First-principles data

Formula	Space group	System	Theory	Remark	Result
Ge(100)-(2×1) with every dimer capped by one OH and one H, the OH groups aligned on one side of the row	-	B atom (in BCl2; bonded to 2 Cl, and to O of the surface) of the adsorbed product of the step O-H* + BCl3 → O-BCl2* + HCl, adsorbate coverage of 0.78 per nm²	PBEsol ΔSCF on r2SCAN+rVV10 geometries	its lab check passed, but had no case like this; the product may have lower forms; less sure, as electrons probably drifted into a level that the hole pulls down	BE(B 1s) relative to E_vac of the surface prior to adsorption (single-line experimental calibration) 197.22 eV
Al(CH3)2Cl adsorbed on Al-terminated γ-TiAl(110) precovered with 8.8 Cl per nm²	-	1.37 nm² cell	r2SCAN+rVV10//rev-vdW-DF2	the same calculation in rev-vdW-DF2 missed its lab check on clean surfaces; the surface itself rearranges; the layer rearranges into a lower form than its reference; an adsorbed state may be short-lived; the search may have missed a lower arrangement of the layer; may include a further rebuilding of the surface; the layer is metastable; the slab's lower magnetic state isn't used	adsorption energy E_ads (negative = bound) -0.39 eV
the reaction cyclo[C(CH2CH3)(Si)CHCHCHCH]* → (EtCp)* + Si* on Ni/Si-terminated NiSi(111)	-	-	RPBE//rev-vdW-DF2	not checked against measurements	ΔrE for separately adsorbed species -0.74 eV
polar orthorhombic hafnium oxide	Pca2₁	Er dopant on a Hf site, using elemental reference phases for the atomic chemical potentials	rev-vdW-DF2 with HSE06 band edges	the guest's 4f shell is frozen; not checked against measurements	defect formation energy at mid-gap 0.56 eV; ground-state defect charge for EF − EV = Eg/2 -1 e
gas-phase dissociation InMe2(NSi2H6) → InMe(NSi2H6) + CH3	-	-	CCSD(T)//ωB97X-D3(BJ)	not checked against measurements	energy required to break the bond at T = 0 K 2.70 eV
clean Ru(0001)	-	reaction CCTBA → C12H9Co2O6* + H* (by C-H scission; CCTBA = dicobalt hexacarbonyl tert-butylacetylene), supercell area of 1.01 nm²	rev-vdW-DF2//r2SCAN+rVV10	r2SCAN+rVV10 missed its lab check on barriers	apparent barrier (transition state vs. separated reactants) -6.11 eV
CF₂O adsorbate on Rh(211)	-	-	rev-vdW-DF2	some starts fell apart, so it may be short-lived	vibrational zero-point energy change accompanying adsorption -0.01 eV; q_ads (Bader) -0.66 e; adsorption-induced work function shift Δφ for a surface area of 1.07 nm² per adsorbate 0.47 eV; highest unscaled harmonic adsorbate frequency ω_max 1012 cm-1
amorphous In-Ga-Zn-O (In:Ga:Zn = 5:1:6)	-	O atom (bonded to 2 In and 1 Zn; 2.58 Å from the defect) at interstitial H (charge -1; as H on metal; nearest metals In at 2.1 Å, In at 2.2 Å, In at 2.2 Å, In at 2.9 Å and Zn at 2.9 Å)	r2SCAN	such values missed their lab check; a learned potential made the glass; usually not the lowest form at this charge	NQCC C_Q for ¹⁷O 3.78 MHz; ηQ 0.35